First-principles data

rev-vdW-DF2//r²SCAN+rVV10 gives the reaction O-H* + MoO2Cl2 → O-MoO2Cl* + HCl at a full inhibitor layer of 3-hexyne (bound by hexyne + H* → C6H11*; 2.5 per nm²) on amorphous HfO2 with 6.7 OH per nm² (1.19 nm² cell) (remark: not checked against measurements; an unconfirmed saddle; one patch of a glass that a learned potential made) a transition-state energy (relative to the separated reactants) of 0.44 eV, an activation barrier (from the adsorbed state) of 0.75 eV and a shift of the transition-state energy by the inhibitor (inhibited less uninhibited surface, each at its best site) of 1.24 eV.
DD-RSH-CAM gives As_Zn in ordered Mg₀.₅Zn₀.₅O (Pmc2₁, orthorhombic) (chemically ordered alloy) (remark: the host's gap may be too wide) a transition level above valence band (+3/+1) of 3.42 eV and a transition level below conduction band (+3/+1) of 2.31 eV.
r²SCAN-D4//ωB97X-D3(BJ) gives the Bi(SiH₃)₂ + SiH₃ dissociation channel of the isolated Bi(SiH₃)₃ molecule (remark: not checked against measurements) a bond dissociation energy at 0 K of 2.12 eV.
rev-vdW-DF2 gives MoO(NH)Cl* on the Mo/N-terminated β-Mo₂N(001) surface a N-H bond length within the adsorbate of 1.03 Å and a Mo-O bond length within the adsorbate of 1.82 Å.
a mean-field microkinetic model on r²SCAN+rVV10//rev-vdW-DF2 (worse than guessing on published processes) predicts that thermal ALD of CoSi on Co/Si-terminated CoSi(100) using Co(CO)₃(NO) and then SiH₂I₂ (doses: 10 Pa for 2 s then 100 Pa for 10 s, with 5 s purges) (remark: this model missed its lab check; growth from the precursor alone may be false; the model has no sink for the precursor's carbon, so any that stays limits growth; some by-products' volatility is assumed; saturation is unsure, as dense layers rebuild the surface; the slab's lower magnetic state isn't used; unlimited, CVD-like growth from an endless supply of gas, off the film's composition, with solid SiO2 favoured; the amount may depend on the film's assumed reach; the precursor alone deposits more if its residues can form a compound) has a net Co growth per cycle (300 °C) of 150 atoms/nm², a net Si growth per cycle (300 °C) of 300 atoms/nm², a net Co growth per cycle (400 °C) of 170 atoms/nm² and a net Si growth per cycle (400 °C) of 330 atoms/nm².
ωB97M-V//ωB97X-D3(BJ) predicts that gaseous BCl3(OMe2) (name: trichloro(dimethyl ether)boron) has a change in the cation's energy on relaxing from the neutral's geometry of -0.54 eV.
HSE06 ΔSCF on r²SCAN+rVV10 geometries predicts that a C atom (bonded to H and 2 C; one of 4 alike) of intact adsorbed benzotriazole on amorphous Al2O3 with 7.2 OH per nm² (coverage 0.90 per nm²) (remark: not checked against measurements; one small patch, and a learned potential made the glass; the surface is metastable, as it has a lower form) has a core-level C 1s binding-energy shift (relative to C bonded to H and 2 C in gaseous benzotriazole, 1.38 and 1.40 Å from its heavy neighbours) of 0.05 eV.
LC-ωPBE-D3(BJ)/SMD//B3LYP-D4 with no outer waters predicts that the aqueous complexation of [Ga(C₆H₄O₂)(H₂O)₄]⁺ by C₆H₄O₂²⁻ yielding [Ga(C₆H₄O₂)₂(H₂O)]⁻ + 3 H₂O (ligand, in any protonation state: catecholate) (remark: the same calculation in ωB97M-V/SMD missed its lab check; the method's mean absolute error on like measurements is 8.8 log units) has a log10 of the binding constant at 25 °C of 36.6.
ωB97M-V/SMD//B3LYP-D4 with no outer waters predicts that the aqueous [Cu(C₃H₄N₂)(H₂O)₂]⁺ ion (distorted T-shaped, singlet, ligand bound by 1 ring N, protonated at ring N; ligand, in any protonation state: imidazole) has a Wiberg bond order from Cu to the ligand's ring N of 0.28, a lowest Wiberg bond order from Cu to water of 0.06 and a highest Wiberg bond order from Cu to water of 0.17.
r²SCAN+rVV10//rev-vdW-DF2 predicts that fluorine adatom on fluorine-precovered molybdenum (321) (7.2 × 10¹⁴ preadsorbed atoms/cm²) (simulation cell of 1.11 nm² in the surface plane) (remark: the same calculation in rev-vdW-DF2 missed its lab check on clean surfaces) has an adsorption energy (negative if bound) of -5.17 eV and a change in adsorption energy from the clean surface (positive if weaker) of 0.64 eV.
r²SCAN on r²SCAN+rVV10 geometries predicts that a surface Ge atom (bonded to 3 Ge, and to O of the adsorbate; 0.7 Å below the adsorbate-free surface's top heavy atom) beside intact adsorbed EtOH on bare Ge(100), with buckled dimers (p(2×2)) (coverage 0.78 per nm²) has a Bader charge of Ge (ground state) of 0.26 e and a Bader charge of Ge (with the core hole, counting its charge) of 0.07 e.
scalar-relativistic MP2 gives a two-atom system of uncharged Mg and Sn in free space (zero of energy at infinitely separated atoms, lowest electronic state obtained) (remark: not checked against measurements) an interaction energy (2 Å apart) of 2.099 eV, an interaction energy (2.2 Å apart) of 0.480 eV and an interaction energy (2.4 Å apart) of -0.302 eV.